According to r²SCAN+SOC, Mg₂NbPd₃ (space group P4/mmm, No. 123) has a density of electronic states g(E) within roughly 0.2 eV on either side of the Fermi level of 0.418 states/eV per atom.
According to PBEsol, Ti₃Mo₅ (space group P-4m2, No. 115) has an intrinsic resistivity at 300 K of 18.9 μΩ-cm.
According to MS-PBEl, CoPt (space group P4/nmm, No. 129) has a calculated band gap of 0.00 eV. Measurements on CoPt (P4/mmm) find a band gap of 0 eV (metallic, no gap).
According to PBEsol, Hf₂TaAlC₄ (space group Pmmm, No. 47) has a density of electronic states g(E) within roughly 0.2 eV on either side of the Fermi level of 0.129 states/eV per atom, a shear modulus (VRH average) of 176.9 GPa, a Young's modulus (Voigt–Reuss–Hill average) of 430.0 GPa, a Poisson's ratio (Voigt–Reuss–Hill average) of 0.215, a longitudinal sound velocity vl (polycrystalline) of 6.601 km s⁻¹ and an aggregate shear-wave velocity VS of 3.977 km s⁻¹.